First-principles data

SevenNet-l3i5 (machine-learned potential) predicts that Co1 Ni1 Pd1 Pt1 in Cmmm (uniaxial strain ε = +1.5% along [001]) has an atomic volume of 13.6 Å^3/atom.